Calculated properties

MACE-MPA-0 (machine-learned potential) gives Mo$_3$Si$_3$Ti$_2$ (Ibam) an E$_{form}$ of -0.64 eV/atom. HSEsol gives the (100) surface of Sb5Se5S2 (C2/m) (19.7 Å film) a calculated bandgap energy of 0.00 eV. WC gives Au$_2$GaMn (Fm$\bar{3}$m) a magnetization M of 0.99 μB per atom. PBEsol gives GaGeScTe$_4$ (I$\bar{4}$) a volume of 33.1 Å3/atom.